First-principles data

| crystal | space group | case | functional | remark | lowest phonon scattering resonance frequency (sharp or broad) from phase-shift analysis [THz] |
|---|---|---|---|---|---|
| ZnInGaO4 | R3m | Y on In's site, ordered model, neutral | r2SCAN + T-matrix | not checked against measurements; the real, disordered material conducts heat much less well | 2.4 |
| C (carbon) | Fd3̄m, #227 | niobium substitutional (Nb(C)), charge -1, 2 unpaired electrons | HSE06 (partly with r2SCAN force constants) + T-matrix | not checked against measurements; leaves out scattering by the defect's spin or reorientation; from a small supercell, whose images affect the defect strongly | 4.9 |
| 4H-silicon carbide | - | chromium at an interstitial site (Crᵢ), 4H polytype, charge +1, 1 unpaired electron | r2SCAN + T-matrix | not checked against measurements; the defect's scattering is probably a little low; a charged defect's resonance can depend on the cell's size; leaves out scattering by the defect's spin or reorientation | 9.3 |